At the DFT (r2SCAN) level, Au8GaSb2 (C2/m) shows a quadrupole coupling size (Sb) of 119 MHz and a highest NQR line (Sb) of 35.8 MHz. According to DFT (r2SCAN), La2Ir3PdSn4 (P-4m2) has a quadrupole coupling size (Pd) of 104 MHz and a highest NQR line (Pd) of 31.3 MHz. At the r2SCAN+U level, CrGeWO6 (P42nm) shows a quadrupole coupling size (Ge) of 12.5 MHz, a highest NQR line (Ge) of 2.04 MHz, a field gradient Vzz (W) of -19.1 ×10²¹ V/m² and a field gradient's asymmetry (W) of 0.96. At the DFT (r2SCAN) level, La6Co2In (C2/m) shows a quadrupole coupling size (In) of 49.2 MHz and a highest NQR line (In) of 8.02 MHz. According to r2SCAN+rVV10, Ba2LaMnTe5 (Cmc21) has a quadrupole coupling size (Mn) of 23.8 MHz and a highest NQR line (Mn) of 6.96 MHz. At the r2SCAN+rVV10 level, KInZrCl6 (P-31c) shows a quadrupole coupling size (In) of 39.0 MHz, a highest NQR line (In) of 6.50 MHz, a field gradient Vzz (Zr) of 0.57 ×10²¹ V/m², a field gradient's asymmetry (Zr) of 0.00, a quadrupole coupling size (Zr) of 2.42 MHz and a highest NQR line (Zr) of 0.727 MHz. At the DFT (r2SCAN) level, LaGd2Mg3CdIn2 (Amm2) shows a quadrupole coupling size (Gd) of 334 MHz, a highest NQR line (Gd) of 181 MHz, a field gradient Vzz (Cd) of -3.16 ×10²¹ V/m², a field gradient's asymmetry (Cd) of 0.15, a field gradient Vzz (In) of -8.49 ×10²¹ V/m² and a field gradient's asymmetry (In) of 0.36. According to r2SCAN+rVV10, HfHTeBr (R3m) has a quadrupole coupling size (H) of 0.038 MHz, a highest NQR line (H) of 0.028 MHz, a field gradient Vzz (Te) of -3.42 ×10²¹ V/m², a field gradient's asymmetry (Te) of 0.00, a field gradient Vzz (Br) of 5.52 ×10²¹ V/m² and a field gradient's asymmetry (Br) of 0.00. At the r2SCAN+rVV10 level, Tl3Bi2InTe6 (C2/m) shows a quadrupole coupling size (In) of 19.4 MHz and a highest NQR line (In) of 3.20 MHz. At the r2SCAN+rVV10 level, copper antimony ditelluride (CuSbTe2) (Pnma) shows a quadrupole coupling size (Sb) of 212 MHz and a highest NQR line (Sb) of 63.4 MHz. At the r2SCAN+rVV10 level, CsRbTl2Br8 (I-4) shows a quadrupole coupling size (Rb) of 1.41 MHz and a highest NQR line (Rb) of 0.705 MHz. According to DFT (r2SCAN), LaCoRhGa2 (P21/m) has a quadrupole coupling size (Co) of 50.9 MHz, a highest NQR line (Co) of 10.9 MHz, a field gradient Vzz (Rh) of 8.80 ×10²¹ V/m² and a field gradient's asymmetry (Rh) of 0.06.